InAg₂F₆ (space group P4₂/mnm)
functional: r²SCAN
mean Ag spin magnetic moment including the spin polarization it induces: 0.50 μB

Gd₂SCl₄ (space group C2/c)
functional: r²SCAN
5d-projected electron count per Gd site in the occupied bands: 1.6
4f-projected electron count per Gd site in the occupied bands: 7.1
normalized first moment of the occupied Gd 4f projected density of states about the VBM: -4.05 eV
3p-projected electron count per S site in the occupied bands: 4.7
normalized first moment of the occupied S 3p projected density of states about the VBM: -0.95 eV
3p-projected electron count per Cl site in the occupied bands: 5.4

Nb₆ScCl₁₈ (space group R3̄)
functional: r2SCAN+rVV10
mean Sc Bader volume: 9.8 Å³
mean Nb Bader volume: 13.6 Å³
mean Cl Bader volume: 26.8 Å³

Cr₂Mn₆Ca₇SrO₂₃ (space group P1)
functional: HSE06
theoretical Eg^dir: 1.67 eV

Bi₂SmRb₃Te₆ (space group C2/m)
functional: r2SCAN+rVV10 shifted to the HSE06 gap
index of refraction at 589 nm for light polarized perpendicular to the ab-plane: 3.14
refractive index along the b axis at 589 nm: 3.92
refractive index n along [100] at λ = 589 nm: 3.93

Ba₈H₂As₄O (space group I4/mmm)
functional: r2SCAN+rVV10
ΔE_hull: 18 meV atom⁻¹
atomisation energy per atom: 3.93 eV atom⁻¹
density: 5.14 g/cc

NiTl₂F₄ (space group I4/mmm)
functional: r2SCAN+U
me*: 0.59 m_e

V13Mo3 (space group Amm2)
functional: r²SCAN
real permittivity ε′ at 633 nm: -0.79
Im(ε) at 633 nm: 26